Simulation summary

r²SCAN's bands fitted to HSE06's (with spin-orbit coupling) gives AcAs (actinium arsenide) (space group Fm-3m) (temperature: 300, bands: hse06, carriers: holes, doping: 19) an E_CBM − E_VBM of the bands used (HSE06+SOC) of 0.27 eV. r²SCAN's bands fitted to HSE06's (with spin-orbit coupling) gives InGeTe3 (space group R-3) (temperature: 600, bands: hse06, carriers: holes, doping: 19) an E_CBM − E_VBM of the bands used (HSE06+SOC) of 0.95 eV. r²SCAN's bands fitted to HSE06's (with spin-orbit coupling) predicts that HgP2 (mercury phosphide) (space group P63/mmc) (temperature: 600, bands: hse06, carriers: holes, doping: 21) has an E_CBM − E_VBM of the bands used (HSE06+SOC) of 0.35 eV. r²SCAN's bands fitted to HSE06's (with spin-orbit coupling) predicts that LiSiS2 (space group P2/m) has an E_CBM − E_VBM of the bands used (HSE06+SOC) of 2.95 eV. r²SCAN's bands fitted to HSE06's (with spin-orbit coupling) predicts that Zn3InAlO6 (zinc indium aluminum oxide) (space group R3m) has an E_CBM − E_VBM of the bands used (HSE06+SOC) of 3.09 eV. r²SCAN's bands fitted to HSE06's (with spin-orbit coupling) predicts that Li2SrSiTe4 (space group I-42m) has an E_CBM − E_VBM of the bands used (HSE06+SOC) of 1.24 eV. r²SCAN's bands fitted to HSE06's (with spin-orbit coupling) predicts that AlAs (aluminum arsenide) has an E_CBM − E_VBM of the bands used (HSE06+SOC) of 1.98 eV. r²SCAN's bands fitted to HSE06's (with spin-orbit coupling) gives Sc2SeS2 (space group Immm) an E_CBM − E_VBM of the bands used (HSE06+SOC) of 2.01 eV. r²SCAN's bands fitted to HSE06's (with spin-orbit coupling) gives Cu2BeGeTe4 (space group I-4) an E_CBM − E_VBM of the bands used (HSE06+SOC) of 0.70 eV. r²SCAN's bands fitted to HSE06's (with spin-orbit coupling) gives Mg8ZnN6 (magnesium zinc nitride) (space group P63/mcm) an E_CBM − E_VBM of the bands used (HSE06+SOC) of 2.18 eV. r²SCAN's bands fitted to HSE06's (with spin-orbit coupling) gives sulvanite-type Cu3TaS4 an E_CBM − E_VBM of the bands used (HSE06+SOC) of 2.89 eV. r²SCAN's bands fitted to HSE06's (with spin-orbit coupling) predicts that orthorhombic BaCu2Se2 has an E_CBM − E_VBM of the bands used (HSE06+SOC) of 1.65 eV. r²SCAN's bands fitted to HSE06's (with spin-orbit coupling) gives Cu2CdSiTe2Se2 (space group Fmm2) an E_CBM − E_VBM of the bands used (HSE06+SOC) of 1.05 eV. r²SCAN's bands fitted to HSE06's (with spin-orbit coupling) predicts that Cu2InGaS4 (copper indium gallium sulfide) (space group I-42m) has an E_CBM − E_VBM of the bands used (HSE06+SOC) of 1.42 eV. r²SCAN's bands fitted to HSE06's (with spin-orbit coupling) gives Mg2TeSe (space group R3m) an E_CBM − E_VBM of the bands used (HSE06+SOC) of 2.34 eV. r²SCAN's bands fitted to HSE06's (with spin-orbit coupling) predicts that ZrSnO4 (zirconium tin oxide) (space group Cmmm) has an E_CBM − E_VBM of the bands used (HSE06+SOC) of 3.89 eV. r²SCAN's bands fitted to HSE06's (with spin-orbit coupling) gives HgZnSeS (space group R3m) an E_CBM − E_VBM of the bands used (HSE06+SOC) of 1.23 eV. r²SCAN's bands fitted to HSE06's (with spin-orbit coupling) predicts that NaP (sodium phosphide) (space group P212121) has an E_CBM − E_VBM of the bands used (HSE06+SOC) of 1.55 eV. r²SCAN's bands fitted to HSE06's (with spin-orbit coupling) predicts that wolframite-type ScTaO4 (space group P2/c) has an E_CBM − E_VBM of the bands used (HSE06+SOC) of 5.80 eV. r²SCAN's bands fitted to HSE06's (with spin-orbit coupling) predicts that Ca4Cu2O7 (calcium copper oxide) (space group P21/c) has an E_CBM − E_VBM of the bands used (HSE06+SOC) of 2.15 eV. r²SCAN's bands fitted to HSE06's (with spin-orbit coupling) gives pyroxene-type BiGaO3 an E_CBM − E_VBM of the bands used (HSE06+SOC) of 2.91 eV. r²SCAN's bands fitted to HSE06's (with spin-orbit coupling) gives Mg2CdS3 (magnesium cadmium sulfide) (space group Cmc21) (temperature: 600, bands: hse06, carriers: electrons, doping: 19) an E_CBM − E_VBM of the bands used (HSE06+SOC) of 3.72 eV. r²SCAN's bands fitted to HSE06's (with spin-orbit coupling) gives CsSnSe3 (space group P-1) an E_CBM − E_VBM of the bands used (HSE06+SOC) of 1.89 eV. r²SCAN's bands fitted to HSE06's (with spin-orbit coupling) gives Sr3Ga2P4 (space group C2/c) (temperature: 600, bands: hse06, carriers: electrons, doping: 19) an E_CBM − E_VBM of the bands used (HSE06+SOC) of 1.77 eV. r²SCAN's bands fitted to HSE06's (with spin-orbit coupling) gives diopside-type CaMgGe2O6 an E_CBM − E_VBM of the bands used (HSE06+SOC) of 5.17 eV. r²SCAN's bands fitted to HSE06's (with spin-orbit coupling) gives MgCdTe2 (space group I-42d) (temperature: 600, bands: hse06, carriers: electrons, doping: 19) an E_CBM − E_VBM of the bands used (HSE06+SOC) of 2.10 eV. r²SCAN's bands fitted to HSE06's (with spin-orbit coupling) gives Cu2InGaTeS3 (space group P1) an E_CBM − E_VBM of the bands used (HSE06+SOC) of 1.34 eV. r²SCAN's bands fitted to HSE06's (with spin-orbit coupling) gives Na2MgSiO4 (space group Pc) an E_CBM − E_VBM of the bands used (HSE06+SOC) of 5.66 eV. r²SCAN's bands fitted to HSE06's (with spin-orbit coupling) gives Ag2MgGeTe4 (space group I-4) (temperature: 900, bands: hse06, carriers: electrons, doping: 19) an E_CBM − E_VBM of the bands used (HSE06+SOC) of 0.90 eV. r²SCAN's bands fitted to HSE06's (with spin-orbit coupling) predicts that BaSbSe2F (space group P-1) has an E_CBM − E_VBM of the bands used (HSE06+SOC) of 1.78 eV. r²SCAN's bands fitted to HSE06's (with spin-orbit coupling) gives Mg4ZnSe5 (magnesium zinc selenide) (space group P21) (temperature: 900, bands: hse06, carriers: electrons, doping: 19) an E_CBM − E_VBM of the bands used (HSE06+SOC) of 3.34 eV. r²SCAN's bands fitted to HSE06's (with spin-orbit coupling) gives Cu2BeGeS4 (space group I-4) (temperature: 600, bands: hse06, carriers: electrons, doping: 19) an E_CBM − E_VBM of the bands used (HSE06+SOC) of 2.35 eV.